## Ca2AlVO5 (Cm)
r2SCAN+U results
11 component of the elastic stiffness tensor in Voigt notation: 257 GPa
12 component of the elastic stiffness tensor in Voigt notation: 83.5 GPa
13 component of the elastic stiffness tensor in Voigt notation: 107 GPa
22 component of the elastic stiffness tensor in Voigt notation: 233 GPa
23 component of the elastic stiffness tensor in Voigt notation: 88.8 GPa
33 component of the elastic stiffness tensor in Voigt notation: 251 GPa

## ScTi3S6 (P-1)
r²SCAN results
11 component of the elastic stiffness tensor in Voigt notation: 142 GPa
12 component of the elastic stiffness tensor in Voigt notation: 25.5 GPa
13 component of the elastic stiffness tensor in Voigt notation: 38.3 GPa
22 component of the elastic stiffness tensor in Voigt notation: 124 GPa
23 component of the elastic stiffness tensor in Voigt notation: 37.8 GPa
33 component of the elastic stiffness tensor in Voigt notation: 123 GPa

## LaPt2Sn (P6_3/mmc)
r²SCAN results
11 component of the elastic stiffness tensor in Voigt notation: 187 GPa
12 component of the elastic stiffness tensor in Voigt notation: 113 GPa
13 component of the elastic stiffness tensor in Voigt notation: 72.9 GPa
33 component of the elastic stiffness tensor in Voigt notation: 115 GPa
44 component of the elastic stiffness tensor in Voigt notation: 40.1 GPa

## palladium sulfate (C2/c)
r²SCAN results
46 component of the elastic stiffness tensor in Voigt notation: 2.3 GPa

## ZrF4 (C2/c)
r²SCAN results
11 component of the elastic stiffness tensor in Voigt notation: 279 GPa
12 component of the elastic stiffness tensor in Voigt notation: 99.0 GPa
13 component of the elastic stiffness tensor in Voigt notation: 74.1 GPa
22 component of the elastic stiffness tensor in Voigt notation: 249 GPa
23 component of the elastic stiffness tensor in Voigt notation: 110 GPa
33 component of the elastic stiffness tensor in Voigt notation: 209 GPa

## sodium chromium pyrophosphate (P2_1/c)
r2SCAN+U results
46 component of the elastic stiffness tensor in Voigt notation: -11.4 GPa

## 4M-yttrium fluoroselenide
r²SCAN results
46 component of the elastic stiffness tensor in Voigt notation: -2.0 GPa

## BaSr4Cu2N4 (P4/ncc)
r²SCAN results
11 component of the elastic stiffness tensor in Voigt notation: 85.8 GPa
12 component of the elastic stiffness tensor in Voigt notation: 42.6 GPa
13 component of the elastic stiffness tensor in Voigt notation: 33.5 GPa
33 component of the elastic stiffness tensor in Voigt notation: 116 GPa
44 component of the elastic stiffness tensor in Voigt notation: 21.8 GPa
66 component of the elastic stiffness tensor in Voigt notation: 30.0 GPa

## Ni3Ti3Te2O16 (Cm)
r2SCAN+U results
11 component of the elastic stiffness tensor in Voigt notation: 182 GPa
12 component of the elastic stiffness tensor in Voigt notation: 73.4 GPa
13 component of the elastic stiffness tensor in Voigt notation: 80.5 GPa
22 component of the elastic stiffness tensor in Voigt notation: 242 GPa
23 component of the elastic stiffness tensor in Voigt notation: 81.2 GPa
33 component of the elastic stiffness tensor in Voigt notation: 219 GPa

## RbScCr2O8 (C2/m)
r²SCAN results
11 component of the elastic stiffness tensor in Voigt notation: 30.1 GPa
12 component of the elastic stiffness tensor in Voigt notation: 20.1 GPa
13 component of the elastic stiffness tensor in Voigt notation: 9.9 GPa
22 component of the elastic stiffness tensor in Voigt notation: 99.9 GPa
23 component of the elastic stiffness tensor in Voigt notation: 23.5 GPa
33 component of the elastic stiffness tensor in Voigt notation: 40.4 GPa

## ZnSeO4 (Pnma)
r²SCAN results
44 component of the elastic stiffness tensor in Voigt notation: 28.9 GPa
55 component of the elastic stiffness tensor in Voigt notation: 34.1 GPa
66 component of the elastic stiffness tensor in Voigt notation: 35.5 GPa

## Mg2Pt9Au (P4/mmm)
r²SCAN results
11 component of the elastic stiffness tensor in Voigt notation: 285 GPa
12 component of the elastic stiffness tensor in Voigt notation: 188 GPa
13 component of the elastic stiffness tensor in Voigt notation: 178 GPa
33 component of the elastic stiffness tensor in Voigt notation: 290 GPa
44 component of the elastic stiffness tensor in Voigt notation: 77.7 GPa
66 component of the elastic stiffness tensor in Voigt notation: 104 GPa

## C5H7BClNO2 (Pc)
r2SCAN+rVV10 results
44 component of the elastic stiffness tensor in Voigt notation: 11.3 GPa
55 component of the elastic stiffness tensor in Voigt notation: 16.3 GPa
66 component of the elastic stiffness tensor in Voigt notation: 20.8 GPa
15 component of the elastic stiffness tensor in Voigt notation: -5.3 GPa
25 component of the elastic stiffness tensor in Voigt notation: 9.1 GPa
35 component of the elastic stiffness tensor in Voigt notation: -8.8 GPa

## Zr5Rh3 (P6_3/mcm)
r²SCAN results
11 component of the elastic stiffness tensor in Voigt notation: 205 GPa
12 component of the elastic stiffness tensor in Voigt notation: 147 GPa
13 component of the elastic stiffness tensor in Voigt notation: 113 GPa
33 component of the elastic stiffness tensor in Voigt notation: 198 GPa
44 component of the elastic stiffness tensor in Voigt notation: 32.3 GPa

## SrMgSi (P4/nmm)
r²SCAN results
11 component of the elastic stiffness tensor in Voigt notation: 101 GPa
12 component of the elastic stiffness tensor in Voigt notation: 11.8 GPa
13 component of the elastic stiffness tensor in Voigt notation: 28.6 GPa
33 component of the elastic stiffness tensor in Voigt notation: 71.0 GPa
44 component of the elastic stiffness tensor in Voigt notation: 34.6 GPa
66 component of the elastic stiffness tensor in Voigt notation: 38.8 GPa

## C14H28N4O18S2V2 (P-1)
r2SCAN+rVV10 results
45 component of the elastic stiffness tensor in Voigt notation: 2.9 GPa
46 component of the elastic stiffness tensor in Voigt notation: 5.7 GPa
56 component of the elastic stiffness tensor in Voigt notation: 0.4 GPa

## Sc2Mg3AgAu2 (P-4m2)
r²SCAN results
11 component of the elastic stiffness tensor in Voigt notation: 150 GPa
12 component of the elastic stiffness tensor in Voigt notation: 30.4 GPa
13 component of the elastic stiffness tensor in Voigt notation: 68.9 GPa
33 component of the elastic stiffness tensor in Voigt notation: 105 GPa
44 component of the elastic stiffness tensor in Voigt notation: 58.3 GPa
66 component of the elastic stiffness tensor in Voigt notation: 18.3 GPa

## TiZnSb (P4/nmm)
r²SCAN results
11 component of the elastic stiffness tensor in Voigt notation: 131 GPa
12 component of the elastic stiffness tensor in Voigt notation: 53.9 GPa
13 component of the elastic stiffness tensor in Voigt notation: 60.4 GPa
33 component of the elastic stiffness tensor in Voigt notation: 198 GPa
44 component of the elastic stiffness tensor in Voigt notation: 57.6 GPa
66 component of the elastic stiffness tensor in Voigt notation: 56.1 GPa

## La3Re2O10 (C2/m)
r²SCAN results
44 component of the elastic stiffness tensor in Voigt notation: 59.7 GPa
55 component of the elastic stiffness tensor in Voigt notation: 75.4 GPa
66 component of the elastic stiffness tensor in Voigt notation: 58.2 GPa
15 component of the elastic stiffness tensor in Voigt notation: -17.4 GPa
25 component of the elastic stiffness tensor in Voigt notation: 0.6 GPa
35 component of the elastic stiffness tensor in Voigt notation: 3.0 GPa

## LaIr2Si (Cmcm)
r²SCAN results
11 component of the elastic stiffness tensor in Voigt notation: 248 GPa
12 component of the elastic stiffness tensor in Voigt notation: 118 GPa
13 component of the elastic stiffness tensor in Voigt notation: 113 GPa
22 component of the elastic stiffness tensor in Voigt notation: 269 GPa
23 component of the elastic stiffness tensor in Voigt notation: 144 GPa
33 component of the elastic stiffness tensor in Voigt notation: 270 GPa

## BaAu2BiSb (P2_1/m)
r2SCAN+rVV10 results
11 component of the elastic stiffness tensor in Voigt notation: 95.8 GPa
12 component of the elastic stiffness tensor in Voigt notation: 53.1 GPa
13 component of the elastic stiffness tensor in Voigt notation: 56.5 GPa
22 component of the elastic stiffness tensor in Voigt notation: 85.7 GPa
23 component of the elastic stiffness tensor in Voigt notation: 60.7 GPa
33 component of the elastic stiffness tensor in Voigt notation: 88.6 GPa

## V4GaAl3 (C2/m)
r²SCAN results
11 component of the elastic stiffness tensor in Voigt notation: 216 GPa
12 component of the elastic stiffness tensor in Voigt notation: 101 GPa
13 component of the elastic stiffness tensor in Voigt notation: 73.1 GPa
22 component of the elastic stiffness tensor in Voigt notation: 146 GPa
23 component of the elastic stiffness tensor in Voigt notation: 75.6 GPa
33 component of the elastic stiffness tensor in Voigt notation: 179 GPa

## Zn2MnN3 (Cmc2_1)
r²SCAN results
11 component of the elastic stiffness tensor in Voigt notation: 284 GPa
12 component of the elastic stiffness tensor in Voigt notation: 118 GPa
13 component of the elastic stiffness tensor in Voigt notation: 110 GPa
22 component of the elastic stiffness tensor in Voigt notation: 275 GPa
23 component of the elastic stiffness tensor in Voigt notation: 121 GPa
33 component of the elastic stiffness tensor in Voigt notation: 301 GPa

## C16H12AgClN2O4S (P-1)
r2SCAN+rVV10 results
45 component of the elastic stiffness tensor in Voigt notation: 0.0 GPa
46 component of the elastic stiffness tensor in Voigt notation: 0.9 GPa
56 component of the elastic stiffness tensor in Voigt notation: -0.3 GPa

## La2GaN3 (C2/c)
r²SCAN results
46 component of the elastic stiffness tensor in Voigt notation: -5.4 GPa

## AsSeS (C2/m)
r2SCAN+rVV10 results
44 component of the elastic stiffness tensor in Voigt notation: 13.9 GPa
55 component of the elastic stiffness tensor in Voigt notation: 6.6 GPa
66 component of the elastic stiffness tensor in Voigt notation: 9.6 GPa
15 component of the elastic stiffness tensor in Voigt notation: -3.1 GPa
25 component of the elastic stiffness tensor in Voigt notation: 3.0 GPa
35 component of the elastic stiffness tensor in Voigt notation: 2.7 GPa

## CaYNi4Sn2 (P-6m2)
r²SCAN results
11 component of the elastic stiffness tensor in Voigt notation: 184 GPa
12 component of the elastic stiffness tensor in Voigt notation: 83.7 GPa
13 component of the elastic stiffness tensor in Voigt notation: 28.5 GPa
33 component of the elastic stiffness tensor in Voigt notation: 60.8 GPa
44 component of the elastic stiffness tensor in Voigt notation: 30.8 GPa

## C10H12N2O2 (P-1)
r2SCAN+rVV10 results
45 component of the elastic stiffness tensor in Voigt notation: -6.1 GPa
46 component of the elastic stiffness tensor in Voigt notation: 1.0 GPa
56 component of the elastic stiffness tensor in Voigt notation: -1.3 GPa

## V4OF11 (P1)
r2SCAN+U results
44 component of the elastic stiffness tensor in Voigt notation: 27.3 GPa
55 component of the elastic stiffness tensor in Voigt notation: 23.6 GPa
66 component of the elastic stiffness tensor in Voigt notation: 86.7 GPa
14 component of the elastic stiffness tensor in Voigt notation: 13.2 GPa
15 component of the elastic stiffness tensor in Voigt notation: -2.3 GPa
16 component of the elastic stiffness tensor in Voigt notation: 1.1 GPa

## Tl2MgGeSe4 (I-42m)
r2SCAN+rVV10 results
11 component of the elastic stiffness tensor in Voigt notation: 50.1 GPa
12 component of the elastic stiffness tensor in Voigt notation: 19.8 GPa
13 component of the elastic stiffness tensor in Voigt notation: 18.8 GPa
33 component of the elastic stiffness tensor in Voigt notation: 82.7 GPa
44 component of the elastic stiffness tensor in Voigt notation: 13.1 GPa
66 component of the elastic stiffness tensor in Voigt notation: 11.0 GPa

## CaCoGa6 (P4/mmm)
r²SCAN results
11 component of the elastic stiffness tensor in Voigt notation: 138 GPa
12 component of the elastic stiffness tensor in Voigt notation: 40.6 GPa
13 component of the elastic stiffness tensor in Voigt notation: 61.3 GPa
33 component of the elastic stiffness tensor in Voigt notation: 126 GPa
44 component of the elastic stiffness tensor in Voigt notation: 37.7 GPa
66 component of the elastic stiffness tensor in Voigt notation: 39.7 GPa

## Sr2Rh2Si (C2/c)
r²SCAN results
44 component of the elastic stiffness tensor in Voigt notation: 26.4 GPa
55 component of the elastic stiffness tensor in Voigt notation: 30.8 GPa
66 component of the elastic stiffness tensor in Voigt notation: 17.9 GPa
15 component of the elastic stiffness tensor in Voigt notation: -9.4 GPa
25 component of the elastic stiffness tensor in Voigt notation: 5.0 GPa
35 component of the elastic stiffness tensor in Voigt notation: -4.7 GPa